DFT results

LDA run on CdZn4Te5 (space group I-4m2), +0.5% uniaxial strain parallel to [001] finished: m_h* (harmonic average over directions) = 0.172 m_e, strain energy = 0.078 meV/atom, stress along the uniaxial loading direction (positive for tension) = 0.210 GPa
rev-vdW-DF2 run on Li2TaNbO6 (space group R3), at 10 GPa finished: m_h* (harmonic average over directions) = 1.668 m_e
GGA-PBEsol run on Ga5P4As (space group R3m), -1.6% uniaxial strain parallel to [1-100] finished: m_h* (harmonic average over directions) = 0.198 m_e, strain energy = 2.203 meV/atom, stress along the uniaxial loading direction (positive for tension) = -2.138 GPa
BLYP run on cubic AlF3 (remark: doubtful) finished: m_h* (harmonic average over directions) = 2.362 m_e
BLYP run on K2TaNbO6 (space group Pm) (remark: doubtful) finished: m_h* (harmonic average over directions) = 1.504 m_e
LDA run on rutile GeO2 (space group P42/mnm) finished: m_h* (harmonic average over directions) = 1.298 m_e
r²SCAN run on CdMgSSe (space group P3m1) finished: m_h* (harmonic average over directions) = 0.464 m_e
GGA-PBEsol run on B5P3As2 (space group R3m), ε_biax = +3% in the (0001) plane finished: m_h* (harmonic average over directions) = 0.311 m_e, strain energy = 26.76 meV/atom, average in-plane normal stress (+ tensile, − compressive) = 10.98 GPa
GGA-PBEsol run on pyrargyrite (Ag3SbS3), ε_biax = -2.4% in the (0001) plane finished: m_h* (harmonic average over directions) = 0.429 m_e, strain energy = 1.984 meV/atom, average in-plane normal stress (+ tensile, − compressive) = -0.647 GPa
mBJ run on GeSi3O8 (space group C2) finished: m_h* (harmonic average over directions) = 3.284 m_e
BLYP run on Hf4S7Se (space group R3m) finished: m_h* (harmonic average over directions) = 0.561 m_e
GGA-PBEsol run on Mg3Zn5S4Se4 (space group Pm), +0.75% uniaxial strain parallel to [010] finished: m_h* (harmonic average over directions) = 0.391 m_e, strain energy = 0.227 meV/atom, stress along the uniaxial loading direction (positive for tension) = 0.500 GPa